YRhGa (#62), (010)-oriented surface, 4.3 Å thick film by DFT (LDA) (remark: doubtful: it includes the strain energy of another functional's geometry) -> E_surf 1.68 J/m²
Ba5Ca (#123), (101)-oriented surface, 13.7 Å thick film by hybrid DFT (HSE06) (remark: doubtful: it includes the strain energy of another functional's geometry) -> E_surf 0.35 J/m²
Zr2Ni2Sn (#136), (100)-oriented surface, 10.5 Å thick film by DFT-PBEsol -> E_surf 2.08 J/m²
W2IrRh (#139), (100)-oriented surface, 7.7 Å thick film by hybrid DFT (HSE06) (remark: doubtful: it includes the strain energy of another functional's geometry) -> E_surf 3.67 J/m²
RhAl6Ge2 (#189), (10-10)-oriented surface, 5.8 Å thick film by DFT (r2SCAN) -> E_surf 0.77 J/m²
Ba4SbI5 (C2/m), (100) surface, 10.1 Å film by vdW-DF-cx (remark: doubtful: it includes the strain energy of another functional's geometry) -> E_surf 0.16 J/m²
HfNbTi2O8 (#65), (100)-oriented surface, 9.9 Å thick film by SevenNet-l3i5 (machine-learned potential) -> E_surf 0.79 J/m²
KAuTe2 (#127), (100)-oriented surface, 8.0 Å thick film by SCAN+rVV10 (remark: doubtful: it includes the strain energy of another functional's geometry) -> E_surf 0.23 J/m²
IrAl3 (Cmcm), (001) surface, 12.7 Å film by hybrid DFT (HSE06) (remark: doubtful: it includes the strain energy of another functional's geometry) -> E_surf 1.99 J/m²
SrBiO2Cl (P21/m), (010) surface, 4.2 Å film by MACE-MPA-0 (machine-learned potential) -> E_surf 0.45 J/m²
PbSnS2 (#59), (100)-oriented surface, 6.2 Å thick film by DFT-PBEsol -> E_surf 0.57 J/m²
MgPb4Se5 (#12), (100)-oriented surface, 6.1 Å thick film by HISS+SOC (remark: doubtful: it includes the strain energy of another functional's geometry) -> E_surf 0.30 J/m²
Cu2ZrS3 (#12), (110)-oriented surface, 10.9 Å thick film by HISS (remark: doubtful: it includes the strain energy of another functional's geometry) -> E_surf 0.56 J/m²
YGa3 (Pm-3m), (111) surface, 7.3 Å film by PET-OMAD-S (machine-learned potential) -> E_surf 0.99 J/m²
Ta3WMo (#12), (010)-oriented surface, 4.5 Å thick film by DFT (r2SCAN) -> E_surf 2.93 J/m²
Ru2Co3Al5 (P4/mmm), (101) surface, 11.3 Å film by PET-OMat-S (machine-learned potential) -> E_surf 2.52 J/m²
Y2TeS (R3m), (11-20) surface, 4.0 Å film by r2SCAN+rVV10 -> E_surf 1.01 J/m²
SnGe3S2Se2 (#160), (11-20)-oriented surface, 5.9 Å thick film by PET-OMat-S (machine-learned potential) -> E_surf 0.33 J/m²
V2Pt3Pd (#65), (010)-oriented surface, 11.4 Å thick film by DFT (r2SCAN) (remark: doubtful: it includes the strain energy of another functional's geometry) -> E_surf 2.29 J/m²
NaHF2 (#58), (001)-oriented surface, 5.2 Å thick film by DFT-PBEsol -> E_surf 0.31 J/m²
MgZn2Te3 (#9), (010)-oriented surface, 13.2 Å thick film by PET-OMat-S (machine-learned potential) -> E_surf 0.27 J/m²
Na2PtS2 (#36), (100)-oriented surface, 3.6 Å thick film by r2SCAN+rVV10 -> E_surf 0.82 J/m²
Mg3ZnIn (C2/m), (001) surface, 9.3 Å film by SCAN+rVV10 (remark: doubtful: it includes the strain energy of another functional's geometry) -> E_surf 0.70 J/m²
SnSi6C (Cm), (010) surface, 5.5 Å film by hybrid DFT (HSE06) (remark: doubtful: it includes the strain energy of another functional's geometry) -> E_surf 1.14 J/m²